DFT results

| compound | system | method | mean QTAIM charge q(As) of 3 atoms 2.8 Å from the centre of the defect [e] | mean QTAIM charge q(Ga) of 3 atoms 3.1 Å from the centre of the defect [e] | mean QTAIM charge q(Ga) of 6 atoms 4.1 Å from the centre of the defect [e] | mean QTAIM charge q(Ga) of 3 atoms 4.9 Å from the centre of the defect [e] |
|---|---|---|---|---|---|---|
| ZB gallium arsenide | complex of arsenic-site selenium and a gallium vacancy, charge -2 | r2SCAN | -0.52 | 0.72 | 0.63 | 0.64 |